Calculations on Ag2SnH6 in Fm-3m, cubic with r²SCAN yield a ΔHf of 0.76 eV atom⁻¹.